First-principles data

| compound | space group | theory | calculated smallest direct gap [eV] |
|---|---|---|---|
| Ba₄La₂SiTe₅ | P3̄m1 | hybrid DFT (HSE06) | 0.75 |